freestanding (111)-oriented Hf₀.₅Zr₀.₅O₂ thin film 5 cation layers thick, cut from the ferroelectric orthorhombic Pca2_1 phase, polar axis c, Hf and Zr in alternate planes, with 3 H2O taken up on each face per 45 Å² cell / LDA on r²SCAN+rVV10 geometries (remark: not checked against measurements; includes the effect of the field from its faces' net charge) / surface excess energy per unit area relative to the parent crystal and gaseous H₂O at 0 K, averaged over both sides -0.191 J/m2 / relative energy ΔE taking the bulk m-phase (P21/c) and isolated H₂O at 0 K as zero -10.7 meV per cation
freestanding (111)-oriented HfO₂ thin film 5 cation layers thick, cut from the ferroelectric orthorhombic Pca2_1 phase, polar axis c, 1×2 cell, with 3 × (F⁻ added on the positive face and O replaced by F on the negative face) per 90 Å² cell / one-shot HSE06 on r²SCAN+rVV10 orbitals and geometries (remark: not checked against measurements; includes the effect of the field from its faces' net charge) / area-normalized excess energy ΔE/2A (average of both faces, relative to the crystal and free HF and H₂O at 0 K) 0.666 J/m2 / E_rel w.r.t. bulk monoclinic P21/c, HF(g) and H₂O(g) at 0 K 258.5 meV per cation / ΔE_rxn per surface charge pair for bare slab + HF → modified slab + H₂O -2.582 eV